First-principles data

Calculations on Y3RhAg (C2/m) with DFT-r2SCAN yield a states at the Fermi level per eV per atom of its element (Y 4d) of 0.96, a states at the Fermi level per eV per atom of its element (Rh 4d) of 0.21 and a states at the Fermi level per eV per atom of its element (Ag 4d) of 0.075.